First-principles data

Task: estimate the rev-vdW-DF2 result for HBr adsorbed on Sc/Si-terminated ScSi(010) (axes c < a < b) (remark: some starts fell apart, so it may be short-lived).
Answer: zero-point energy change on adsorption 0.01 eV, net Bader charge on the adsorbate -0.20 e, work function change on adsorption (one adsorbate per 1.16 nm²) -0.12 eV and highest harmonic wavenumber of the adsorbate 1853 cm-1

Q: What does rev-vdW-DF2 give for the C2H2 adsorbate on the Co/Si-terminated CoSi2(110) facet?
A: The zero-point energy change on adsorption is 0.12 eV, the net Bader charge on the adsorbate is -1.50 e, the work function change on adsorption (one adsorbate per 1.21 nm²) is -0.23 eV and the highest harmonic wavenumber of the adsorbate is 2993 cm-1.

Task: estimate the rev-vdW-DF2 result for the H2 adsorbate on the Al/Ru-terminated RuAl(110) facet.
Answer: zero-point energy change on adsorption 0.08 eV, net Bader charge on the adsorbate -0.08 e, work function change on adsorption (one adsorbate per 1.01 nm²) -0.12 eV and highest harmonic wavenumber of the adsorbate 2181 cm-1

Q: What does rev-vdW-DF2 give for cyclo[CH2CH2CH2CH2CH2] adsorbed on Si/Ti-terminated Ti5Si3(0001) (remark: the program warned about an electronic state)?
A: The zero-point energy change on adsorption is -0.03 eV, the net Bader charge on the adsorbate is -0.16 e, the work function change on adsorption (one adsorbate per 1.44 nm²) is -0.82 eV and the highest harmonic wavenumber of the adsorbate is 3027 cm-1.

Q: What does rev-vdW-DF2 give for EtCpH adsorbed on Al-terminated NiAl(100) (EtCpH: 1-ethylcyclopentadiene)?
A: The zero-point energy change on adsorption is -0.03 eV, the net Bader charge on the adsorbate is -2.57 e, the work function change on adsorption (one adsorbate per 1.0 nm²) is 0.05 eV and the highest harmonic wavenumber of the adsorbate is 3005 cm-1.

Q: What does rev-vdW-DF2 give for cyclo[CH2CH2CH2CHCH] adsorbed on Hf/N-terminated HfN(100)?
A: The zero-point energy change on adsorption is -0.08 eV, the net Bader charge on the adsorbate is -1.12 e, the work function change on adsorption (one adsorbate per 1.03 nm²) is 0.31 eV and the highest harmonic wavenumber of the adsorbate is 2967 cm-1.

Q: What does rev-vdW-DF2 give for CH3CHCHN(CH3)CH3 adsorbed on the (010) surface of NiSi with mixed Ni/Si termination (lattice parameters b < a < c)?
A: The zero-point energy change on adsorption is 0.06 eV, the net Bader charge on the adsorbate is -1.11 e, the work function change on adsorption (one adsorbate per 1.16 nm²) is -0.97 eV and the highest harmonic wavenumber of the adsorbate is 3032 cm-1.

Task: estimate the rev-vdW-DF2 result for Al(dmap)Cl2 adsorbed on Al/Cu-terminated η2-CuAl(001) (axes b < c < a) (dmap: 1-dimethylamino-2-propoxide).
Answer: zero-point energy change on adsorption 0.01 eV, net Bader charge on the adsorbate -0.73 e, work function change on adsorption (one adsorbate per 1.48 nm²) -1.24 eV and highest harmonic wavenumber of the adsorbate 3065 cm-1

Task: estimate the rev-vdW-DF2 result for CH3Br adsorbed on the Si-terminated Mo5Si3(110) surface.
Answer: zero-point energy change on adsorption 0.01 eV, net Bader charge on the adsorbate 0.00 e, work function change on adsorption (one adsorbate per 1.01 nm²) -0.89 eV and highest harmonic wavenumber of the adsorbate 3114 cm-1

Task: estimate the rev-vdW-DF2 result for CH3CH2CH3 adsorbed on the Ir (100) facet.
Answer: zero-point energy change on adsorption -0.04 eV, net Bader charge on the adsorbate 0.06 e, work function change on adsorption (one adsorbate per 1.19 nm²) -0.48 eV and highest harmonic wavenumber of the adsorbate 3003 cm-1

Q: What does rev-vdW-DF2 give for BHCl2 adsorbed on the Rh (100) facet?
A: The zero-point energy change on adsorption is -0.04 eV, the net Bader charge on the adsorbate is -0.23 e, the work function change on adsorption (one adsorbate per 1.16 nm²) is 0.01 eV and the highest harmonic wavenumber of the adsorbate is 1733 cm-1.

Task: estimate the rev-vdW-DF2 result for CH3NCCH2 adsorbed on the Al-terminated Ni2Al3(10-11) surface.
Answer: zero-point energy change on adsorption 0.07 eV, net Bader charge on the adsorbate -1.60 e, work function change on adsorption (one adsorbate per 1.21 nm²) -0.15 eV and highest harmonic wavenumber of the adsorbate 3042 cm-1